DFT results

Calculations on antifluorite potassium chloroplatinate with HSE06 yield a theoretical direct gap E_g^dir of 3.16 eV.
With HSE06, we obtain for RbBaIrH₆ (F4̄3m, #216) a theoretical direct gap E_g^dir of 4.41 eV.
With HSE06, we obtain for FrTlY2Te4 (P2/m) a theoretical direct gap E_g^dir of 2.04 eV.
With HSE06, we obtain for Be₅Cl₄F₆ (P4̄, #81) a theoretical direct gap E_g^dir of 7.88 eV.
Calculations on cubic perovskite KPaO₃ with r2SCAN yield a theoretical direct gap E_g^dir of 3.68 eV.
Calculations on CaAl2O4 (P21/m) with HSE06 yield a theoretical direct gap E_g^dir of 6.89 eV.
With PBE, we obtain for Ni₂TeO₆ (P312, #149) a theoretical direct gap E_g^dir of 0.56 eV.
With HSE06, we obtain for CsRbH2 (P4/mmm) a theoretical direct gap E_g^dir of 3.05 eV.
Calculations on Li₆Mg₇Ge₂As₄ (P3m1, #156) with HSE06 yield a theoretical direct gap E_g^dir of 1.48 eV.
With HSE06, we obtain for GaAsO₃ (P3̄1c, #163) a theoretical direct gap E_g^dir of 5.04 eV.
Calculations on BaSb2O6 (P-31m) with PBE yield a theoretical direct gap E_g^dir of 3.08 eV.
With r2SCAN+U, we obtain for V₂F₅ (C2/c, #15) a theoretical direct gap E_g^dir of 0.79 eV.
Calculations on TlSe-type KInS2 (I4/mcm) with HSE06 yield a theoretical direct gap E_g^dir of 3.26 eV.
With HSE06, we obtain for Rb₃As₇ (Cc, #9) a theoretical direct gap E_g^dir of 2.28 eV.
Calculations on CuMnO₃ (Cmc2₁, #36) with r2SCAN yield a theoretical direct gap E_g^dir of 0.36 eV.
Calculations on LiRaSeF (P4/nmm, #129) with HSE06 yield a theoretical direct gap E_g^dir of 4.21 eV.
With r2SCAN+U+rVV10, we obtain for Ca2Mn2AsBr5 (P-3m1) a theoretical direct gap E_g^dir of 1.86 eV.
Calculations on NaTl₂SbTe₄ (I4̄2m, #121) with HSE06 yield a theoretical direct gap E_g^dir of 0.52 eV.
Calculations on Cu2MgTe2 (P-3m1) with HSE06 yield a theoretical direct gap E_g^dir of 1.88 eV.
Calculations on w-boron arsenide with HSE06 yield a theoretical direct gap E_g^dir of 2.98 eV. Measurements on BAs (F-43m) find a smallest direct gap of 4.12 eV (298 K, ellipsometry).
With r2SCAN, we obtain for As (Pmmn) a theoretical direct gap E_g^dir of 0.21 eV. As measured, As (black arsenic, Cmce) has a band gap of 0.3 eV (direct, bulk).
Calculations on SrFe₂Se₄ (Ama2, #40) with r2SCAN+rVV10 yield a theoretical direct gap E_g^dir of 0.92 eV.
Calculations on CsLuSe2 (P63/mmc) with HSE06 yield a theoretical direct gap E_g^dir of 3.34 eV.
Calculations on La₃SbO₄(OH) (R3m, #160) with HSE06 yield a theoretical direct gap E_g^dir of 1.88 eV.